Computed values

CaSrNaGeN3 (C2/m)
functional: the Wannier-Mott model (on r2SCAN's masses and permittivity)
exciton binding energy in the hydrogenic Wannier model: 0.148 eV
Wannier exciton Bohr radius aX: 9.7 Å

delafossite CuGaO2 (R-3m)
functional: the Wannier-Mott model (on r2SCAN's masses and permittivity)
exciton binding energy in the hydrogenic Wannier model: 0.198 eV
Wannier exciton Bohr radius aX: 6.7 Å

Zn3Ga3N5 (P2/m)
functional: the Wannier-Mott model (on r2SCAN's masses and permittivity)
exciton binding energy in the hydrogenic Wannier model: 0.019 eV
Wannier exciton Bohr radius aX: 54.2 Å

FrH (Fm-3m)
functional: the Wannier-Mott model (on r2SCAN's masses and permittivity)
exciton binding energy in the hydrogenic Wannier model: 0.328 eV
Wannier exciton Bohr radius aX: 6.9 Å